DFT results

PBEsol on r2SCAN geometries run on monoclinic HfO2(-111) after fluorination to a coverage of 18.3 F/nm², one impact of a neutral 15 eV Ar atom, incident along the normal, aimed at a point 0.1 Å from the middle of the widest gap between the top atoms, on a line that passes 1.73 Å from F 1.0 Å above the top and 1.85 Å from F 0.3 Å above the top, slab at 0 K (remark: not checked against measurements; one trajectory, not a mean; too near zero to tell its sign) finished: post-impact energy of the relaxed slab and all species leaving it, kinetic energy excluded, with respect to the original slab and the isolated projectile = 0.01 eV
r2SCAN run on Cl-covered Si0.5Ge0.5(100)(2×1) (two Cl per dimer, one on each atom), one impact of a neutral 25 eV Ar atom, incident along the normal, aimed at a point 0.1 Å from the middle of the widest gap between the top atoms, on a line that passes 1.85 Å from Ge 1.2 Å below the top and 0.23 Å from Ge 2.5 Å below the top, slab at 0 K (remark: not checked against measurements; one trajectory, not a mean) finished: post-impact energy of the relaxed slab and all species leaving it, kinetic energy excluded, with respect to the original slab and the isolated projectile = 6.62 eV
r2SCAN run on restructured amorphous Si3N4 with fluorine and NH, one impact of a neutral 50 eV Ar atom, incident along the normal, on a line that passes 1.77 Å from H 0.7 Å above the top and 1.30 Å from N at the top, slab at 0 K (remark: not checked against measurements; a longer run might end differently; one trajectory, not a mean; a learned potential made the glass) finished: post-impact energy of the relaxed slab and all species leaving it, kinetic energy excluded, with respect to the original slab and the isolated projectile = 6.70 eV
r2SCAN+rVV10 on r2SCAN geometries run on Si(100)-(2×1), with one Br on each dimer atom, one impact of a neutral 25 eV Ar atom, incident along the normal, on a line that passes 0.93 Å from Br 2.1 Å above the top and 0.70 Å from Si at the top, slab at 0 K (remark: not checked against measurements; one trajectory, not a mean) finished: post-impact energy of the relaxed slab and all species leaving it, kinetic energy excluded, with respect to the original slab and the isolated projectile = 5.97 eV